Ba2MgTeO6 (space group Fm-3m), vanadium atom occupying a tellurium lattice site, site fraction 1/4 by PBEsol (remark: doubtful) -> total spin magnetic moment of the cell 0.302 Bohr magnetons, largest local magnetic moment (spin contribution) 0.023 Bohr magnetons
TaV2Mn3 (space group P4/mmm), neutral antisite manganese on the vanadium sublattice (Mn_V), 24-atom cell, chemical potentials of the pure elements by PBEsol -> E_form 1.1 eV
Ti (space group P6/mmm), Si substituting for Ti (11-fold site), 1 in 36 by r2SCAN -> lattice parameter a 4.556 angstrom, c 2.817 angstrom, ⟨d⟩ from the doped site to its 11 NNs 2.813 angstrom, relative change in volume per atom -0.772 %
NbCoTe2 (space group Cmce), 2D sheet, 2-layer stack by r2SCAN+D3(BJ) -> ⟨d_NN⟩ 2.532 angstrom, vertical distance between the top and bottom atoms 12.00 angstrom, mean interlayer distance 7.326 angstrom